formula  theory  remark  E$_{th}$ (thermochemical, 0 K) [eV]
the gas-phase dissociative ionization e⁻ + Ru(EtCp)2 → Ru(EtCp) + EtCp⁺ + 2 e⁻  B2GP-PLYP-D3(BJ)//ωB97X-D3(BJ)  not checked against measurements; a ground state's spin is unsure  14.12
the gas-phase dissociative electron attachment e⁻ + RuI4 → RuI3⁻ + I  ωB97M-V//ωB97X-D3(BJ)  not checked against measurements; unsure, as CCSD(T) disagrees  -2.49